compound  symmetry  functional  result
LiNpSbS₄  Imma  r2SCAN+rVV10 shifted to the HSE06 gap  computed onset above band gap 0.43 eV; onset of direct absorption at 10 per μm 3.24 eV; direct absorption at 589 nm 3.7 per μm; efficiency of an ideal solar cell 0.5 μm thick by direct absorption 22.0 %
Ti₃V₃C  Fd3̄m  DFT (r2SCAN)  plasma frequency 1.71 eV; rms Fermi velocity 1.24 ×10⁵ m/s; resistivity times mean free path 24.3 ×10⁻¹⁶ Ω m²; spin polarisation of current -32 %
FeGeOS  Pca21  DFT (r2SCAN)  nearest neighbours (Ge–O) 1.89 Å; nearest neighbours (Fe–O) 1.95 Å; nearest neighbours (Fe–S) 2.36 Å
NaAg₂BiI₆  R3  r2SCAN+rVV10  field gradient Vzz (Na) 0.054 ×10²¹ V/m²; field gradient's asymmetry (Na) 0.00; quadrupole coupling size (Na) 0.136 MHz; highest NQR line (Na) 0.068 MHz; field gradient Vzz (Bi) 3.28 ×10²¹ V/m²; field gradient's asymmetry (Bi) 0.00
Cs2CuFeBr6  I4/mmm  r2SCAN+U+rVV10  computed least direct gap 0.35 eV
NaAgReCl₆  P3̄1c  r2SCAN+rVV10  computed least direct gap 1.73 eV; computed band gap with spin-orbit coupling 1.47 eV
SrLa₈Co₂  C2/m  DFT (r2SCAN)  magnetic moment 0.00 μB per atom
BaCo₂(AsO₄)₂  R3̄  r2SCAN+U  shear modulus 41.1 GPa; Young's modulus 102 GPa; Poisson ratio 0.25; density 5.19 g/cm³; hydrostatic bulk modulus 54.6 GPa; universal anisotropy index 1.3
Na4AgBr5  R-3m  r2SCAN+rVV10  nearest neighbours (Ag–Br) 2.89 Å; nearest neighbours (Na–Br) 2.94 Å
CuMgScSe₃  Cmcm  DFT (r2SCAN)  field gradient Vzz (Cu) 1.68 ×10²¹ V/m²; field gradient's asymmetry (Cu) 0.33; quadrupole coupling size (Cu) 8.96 MHz; highest NQR line (Cu) 4.56 MHz; field gradient Vzz (Mg) -0.61 ×10²¹ V/m²; field gradient's asymmetry (Mg) 0.73
HgBr  I4/mmm  r2SCAN+rVV10  nearest neighbours (Hg–Hg) 2.58 Å; nearest neighbours (Hg–Br) 2.59 Å
Ba₁₀Al₃Ge₇  P6₃/mcm  DFT (r2SCAN)  field gradient Vzz (Al) -3.10 ×10²¹ V/m²; field gradient's asymmetry (Al) 0.70; quadrupole coupling size (Al) 11.0 MHz; highest NQR line (Al) 3.06 MHz
Cs₂TlIn₃I₆  C2/m  r2SCAN+rVV10  field gradient Vzz (Cs) -3.33 ×10²¹ V/m²; field gradient's asymmetry (Cs) 0.97; quadrupole coupling size (Cs) 0.276 MHz; highest NQR line (Cs) 0.053 MHz; field gradient Vzz (Tl) -10.7 ×10²¹ V/m²; field gradient's asymmetry (Tl) 0.26
Sr₃MgIr₂O₉  P3̄m1  hybrid DFT (HSE06)  computed band gap 0.00 eV
Na₃Sr₂YbBi₃  Amm2  r2SCAN+rVV10  interband ε2 (3 eV) 18; interband ε2 (5 eV) 5.3
KNa₂SnF₈  P2/m  DFT (r2SCAN)  formation energy -2.70 eV per atom
CoPt9Zn2  P4/mmm  DFT (r2SCAN)  sizes of spin moments (with spin-orbit coupling, Co) 2.31 μB
Sr₃CaMn₃TiO₁₂  Pma2  r2SCAN+U shifted to the HSE06 gap  computed onset above band gap 0.40 eV; onset of direct absorption at 10 per μm 2.69 eV; direct absorption at 589 nm 0.029 per μm; efficiency of an ideal solar cell 0.5 μm thick by direct absorption 13.9 %
V₂CuAu  P4mm  DFT (r2SCAN)  plasma frequency 1.58 eV; rms Fermi velocity 3.40 ×10⁵ m/s; resistivity times mean free path 71.9 ×10⁻¹⁶ Ω m²; lowest plasma frequency 1.35 eV; highest plasma frequency 1.68 eV; resistivity times mean free path along best axis 64.5 ×10⁻¹⁶ Ω m²
La3Cu3Au2  Cmcm  DFT (r2SCAN)  states at the Fermi level 0.73 per eV per atom
SrCa₂PuO₆  R3  DFT (r2SCAN)  magnetisation 0.15 T
Rb₃CaPb₂Br₉  P3̄m1  r2SCAN+rVV10  electron mass (in the ab plane) 0.46 m_e; electron mass (along c) 0.83 m_e
Au2O2(SO4)  Pc  DFT (r2SCAN)  electron mass (along b) 2.6 m_e; electron mass (at 20° from the normal to the bc plane) 4.9 m_e; electron mass (at 15° from [10−1]) 15 m_e
Li3Ca2PaS6  C2/m  r2SCAN shifted to the HSE06 gap  refractive index at 589 nm (perpendicular to the ab plane) 2.33; refractive index at 589 nm (along b) 2.36; refractive index at 589 nm (along a) 2.36